According to r2SCAN, Nb<sub>2</sub>CoPt (space group P4/mmm) has a density of states within about 0.4 eV of the Fermi level of 0.763 states/eV per atom.
According to HSE06+D3, a two-dimensional crystal of ZrWMoS<sub>6</sub> (space group Cm) (1-layer slab) has a computed smallest direct gap of 0.987 eV.
According to PBEsol, Sb<sub>Si</sub> in Fe-langasite Sr<sub>3</sub>Fe<sub>3</sub>Si<sub>2</sub>NbO<sub>14</sub> (1 out of 6) (remark: not the ground state) has a substitution energy of 5.88 eV.
According to r2SCAN, B<sub>i</sub><sup>0</sup> in Y<sub>6</sub>Ge<sub>2</sub>As<sub>3</sub>Se (space group P-1) (36-atom supercell) has a density of states within about 0.4 eV of the Fermi level of 0.227 states/eV per atom.